Within r2SCAN+rVV10, Ni2PtAl3 (Cmmm) is found to have a formation energy of -0.76 eV atom⁻¹.